* RhAsS (P213, No. 198): G₀W₀@r2SCAN (with r2SCAN's spin-orbit coupling added) calculated direct bandgap E_g,dir (G0W0 with SOC) 2.14 eV, calculated difference between the direct and fundamental band gaps (G0W0+SOC) 0.29 eV